Computed values

crystal; space group; method; RI (long-wavelength limit); high-frequency dielectric constant; 589 nm refractive index; long-wavelength Δn; birefringence value (Δn) at λ = 589 nm; reciprocal dispersive power
Na3Pm2YSe6; C2/m, no. 12; r²SCAN+rVV10 shifted to the HSE06 gap; 2.38; 5.65; 2.54; 0.132; 0.179; 10